When Ni8CuRhAl10 (I4/mmm, no. 139) (ε_biax = +3% in the (001) plane) is calculated with r2SCAN meta-GGA, the unit cell dimension a is 4.184 Å, the c-axis length is 28.06 Å, the density ρ is 6.125 g/cm3, the mean nearest-neighbour distance is 2.506 Å, the minimum distance from Ni to its nearest neighbors is 2.496 Å and the maximum first-shell Ni–neighbour separation r_max is 2.515 Å.

We ran DFT-LDA on Zr2MnZn (P4/mmm, no. 123) (at a pressure of 5 GPa) and found that its V/N is 15.7 Å3/atom.

When CePt4In (F-43m, no. 216) (ε_biax = +2% in the (001) plane) is calculated with rev-vdW-DF2 (remark: doubtful: the smearing may have much effect on the result), the electronic density of states near the Fermi level (within about 0.2 eV) is 1.144 states/eV per atom.

We ran r2SCAN meta-GGA on CsGaCl3 (Pm-3m, no. 221) (P1 starting geometry) and found that its ΔE (vs. Pm-3m phase) is 0.00 meV per atom, its Poisson's ratio (Hill) is 0.298, its aggregate compressional wave velocity VP is 3.876 km s⁻¹, its isotropic aggregate VS is 2.079 km s⁻¹ and its θD^el is 229.7 K.

When Ti2Pt3S3Se7 (P3m1, no. 156) (+1.8% shear deformation between [11-20] and [1-100]) is calculated with r²SCAN+D3(BJ), the mean nearest-neighbour distance is 2.475 Å, the minimum distance from Se to its nearest neighbors is 2.475 Å and the maximum first-shell Se–neighbour separation r_max is 2.599 Å.

We ran WC on HfZr (P-6m2, no. 187) (ε_biax = +3% in the (0001) plane) and found that its electronic density of states near the Fermi level (within about 0.2 eV) is 0.964 states/eV per atom and its mean magnitude of the group velocity on the Fermi surface is 3.110 10⁵ m/s.

When Cu2BiSbS2Cl4 (Amm2, no. 38) is calculated with vdW-DF3-opt1, the effective mass of electrons is 0.42 mₑ.

When W2CrMn3 (R-3m, no. 166) is calculated with DFT (PBEsol), the computed band-gap energy is 0.00 eV.